First-principles data

Formula	Case	Method	Remark	Smallest-magnitude ¹¹⁹Sn A-tensor principal component [MHz]	¹¹⁹Sn hyperfine A-tensor eigenvalue with the second-largest absolute value [MHz]	Principal ¹¹⁹Sn hyperfine coupling constant of largest magnitude [MHz]
rutile stannic oxide	Au-for-Sn substitution (Au_{Sn}), charge 0, spin 1/2, about C2h symmetry, nucleus: Sn with 6 O at 2.05 to 2.09 Å, 3.71 Å from the atom with the most spin, mean of 4 alike	HSE06	the isotropic part lacks core polarization	-6.66	-6.92	-10.4